Calculated properties

The (101) surface of BaLaCuSe3 (Pnma) (ending in Cu over half a plane of Se and Se, from the bulk band edges) was studied in r2SCAN+rVV10, where its electron affinity equals 4.03 eV.
Within DFT-HSE06, a (011̄)-oriented surface of triclinic triarsenic acid (P1̄, no. 2) (outermost layer half a layer of H, subsurface H and O, from the bulk band edges) is found to have an electron affinity of 3.15 eV.
The (010) surface of BaZnP2O7 (P-1) (ending in O over O and O, from the bulk band edges) was studied in DFT-r2SCAN, where its electron affinity equals 2.22 eV.
Within DFT-HSE06, a (001)-oriented surface of triclinic CuAlCOCl₄ (P1̄, no. 2) (outermost layer Cl, subsurface Cl and CuAlCO, from the bulk band edges) is found to have an electron affinity of 3.10 eV.
Within DFT-HSE06, the (001) surface of Hf7TiO16 (P-1) (ending in 2 O over 2 Hf, 2 O, 2 O, 2 Hf and 2 O, from the bulk band edges) is found to have an electron affinity of 2.92 eV.
Within DFT-HSE06, a (113̄)-oriented surface of monoclinic ordered Mg₀.₅Cd₀.₅Te (Cm, no. 8) (outermost layer MgCdTe₂, subsurface MgCdTe₂, from the bulk band edges) is found to have an electron affinity of 3.67 eV.
A (001)-oriented surface of příbramite (copper antimony diselenide) (outermost layer Sb, subsurface Se, from the bulk band edges) was studied in r2SCAN+rVV10, where its electron affinity equals 3.86 eV. When CuSbSe2 (Pnma) is measured, the electron affinity is 3.84 eV (hydrazine solution-processed film, from valence band edge plus gap).
Within DFT-r2SCAN, the (001) surface of CdSbS2Br (C2/m) (ending in S over Sb, from the bulk band edges) is found to have an electron affinity of 3.84 eV.
A (101̄)-oriented surface of double perovskite Ca₂NiWO₆ (outermost layer O, subsurface O, from the bulk band edges) was studied in r2SCAN+U, where its electron affinity equals 3.44 eV.
Within DFT-r2SCAN, a (100)-oriented surface of γ-barium metaphosphate (outermost layer O, subsurface O and Ba, from the bulk band edges) is found to have an electron affinity of 0.91 eV.
A (100)-oriented surface of orthorhombic La₃SbO₇ (Cmcm, no. 63) (outermost layer La, subsurface 3 O, from the bulk band edges) was studied in DFT-r2SCAN, where its electron affinity equals -0.60 eV.
The (010) surface of CsSbO2 (C2/c) (ending in Cs over Sb, from the bulk band edges) was studied in DFT-r2SCAN, where its electron affinity equals 0.88 eV.